Simulation summary

Sn3GeO4 (space group Pm); r2SCAN+rVV10; volume per atom 18.7 Å³/atom
LiKTe (space group P-6m2); DFT (LDA); theoretical minimum vertical band gap 1.998 eV
Li4CuNBr2 (space group Immm); HISS; electron effective mass m* 0.46 m_0
half-Heusler IrNbGe; MACE-MPA-0 (machine-learned potential); lowest optical-branch frequency at the BZ center (negative for an imaginary mode) 155.4 1/cm
Al3Co4Si (space group Im-3m); DFT-r2SCAN; density ρ 6.476 g/cc; mean NN distance 2.430 Å; length of lattice vector a 5.612 Å; mean interatomic distance between silicon and its 8 nearest neighbouring atoms 2.430 Å; mean interatomic distance between aluminum and its 8 nearest neighbouring atoms 2.430 Å
MnP-type WP (space group Pnma); PET-OMat-S (machine-learned potential); lowest optical-branch frequency at the BZ center (negative for an imaginary mode) 115.3 1/cm
ReBa2H7 (space group Cm), +1.6% biaxial strain in the (001) plane; DFT-r2SCAN; length of lattice vector a 8.226 Å; cell length b 8.836 Å; lattice parameter c 5.771 Å; density ρ 5.276 g/cc; mean NN distance 1.903 Å; min. Re–1NN distance 1.690 Å
Rb3CsTe2 (space group P-4m2); DFT (LDA); electron effective mass m* 0.31 m_0
FrLiCuPo2 (space group I-4m2); r2SCAN+D3(BJ)-ATM+SOC; theoretical band-gap energy 0.00 eV
InAg2Sm (space group I4/mmm); HISS; electronic DOS in a window of about ±0.4 eV centered on the Fermi energy 0.349 states/eV per atom; maximum site-projected spin moment 5.118 μ_B
CuRh2Ir2 (space group Cm); r2SCAN+SOC; electronic DOS in a window of about ±0.2 eV centered on the Fermi energy 0.967 states/eV per atom
SnCdSc (space group Cmcm); HSEsol; volume per atom 21.7 Å³/atom
Y3LuB4 (space group Cm), -0.8% biaxial strain in the (001) plane; DFT-r2SCAN; electronic DOS in a window of about ±0.2 eV centered on the Fermi energy 0.580 states/eV per atom; E_strained − E_unstrained 1.536 meV/atom; ⟨σ_∥⟩ (tension positive) -1.726 GPa
Ba2HFCl2 (space group P-4m2); DFT-PBEsol; bulk elastic modulus 44 GPa
PtPdCd2Ca (space group Cmcm); DFT-PBEsol (remark: without LO-TO splitting); highest Γ-point phonon frequency 213 1/cm
Ge2MgSe2Te (space group Immm); HISS+SOC; theoretical minimum vertical band gap 1.445 eV
Ba3GeS2O3 (space group R3m); MACE-MPA-0 (machine-learned potential) (remark: doubtful: the cell and its end members may not have kept one structure); mixing energy relative to Ba3GeO5 and Ba3GeS5 in the P-43m structure 29.90 meV/atom
Mg2YSi2 (space group P4/mmm), -0.8% biaxial strain in the (001) plane; HSEsol; theoretical band-gap energy 0.00 eV
ZnMg2C3N6 (space group C2/m); G0W0+BSE; electron–hole binding energy of the lowest direct excitonic state 1.052 eV; energy of the first bright exciton 4.586 eV; refractive index at 589 nm including excitonic effects 1.916
V2WC3 (space group Cm); PET-MAD-S 1.6 (machine-learned potential); E_form -0.34 eV atom⁻¹
Ga2Zn2Pt2Ag (space group R-3m); DFT (LDA); electronic DOS in a window of about ±0.2 eV centered on the Fermi energy 0.287 states/eV per atom
Hf3Te2 (space group I4/mmm); r2SCAN+D3(BJ) (remark: without LO-TO splitting); highest Γ-point phonon frequency 175 1/cm
SnTaSe2 (space group P-6m2); DFT-PBEsol; electronic DOS in a window of about ±0.4 eV centered on the Fermi energy 0.409 states/eV per atom
CuLa2LiO2Te2 (space group P-4m2); DFT-PBEsol; Debye temperature (elastic) 293.1 K
CdHf2N (space group Cmcm); DFT-HSE06; theoretical band-gap energy 0.00 eV
AgCuPbSiTe4 (space group I-4); DFT-r2SCAN (remark: without LO-TO splitting); highest Γ-point phonon frequency 333 1/cm
Mg5SeTe4 (space group I-4m2), -3% biaxial strain in the (001) plane; DFT-r2SCAN; E_strained − E_unstrained 7.656 meV/atom; ⟨σ_∥⟩ (tension positive) -1.316 GPa
Ga2SrO4 (space group Fd-3m); HISS; theoretical minimum vertical band gap 4.965 eV
Bi6Ag3PtNi2 (space group R-3), +0.5% biaxial strain in the (0001) plane; DFT-HSE06; electronic DOS in a window of about ±0.4 eV centered on the Fermi energy 0.310 states/eV per atom; E_strained − E_unstrained 0.480 meV/atom; ⟨σ_∥⟩ (tension positive) 0.566 GPa
Rh2Fe2SrBaP4 (space group C222); SevenNet-0 (machine-learned potential); maximum zone-centre vibrational frequency of the computational cell 356.9 1/cm; mixing energy relative to BaFeRhP2 and SrFeRhP2 in the I-4m2 structure 5.428 meV/atom
ZrP2O6F2 (space group P-3m1), +1% biaxial strain in the (0001) plane; B3LYP; theoretical band-gap energy 6.19 eV
Al2CuAgO4 (space group P-6m2), -0.5% biaxial strain in the (0001) plane; r2SCAN+rVV10; theoretical minimum vertical band gap 2.296 eV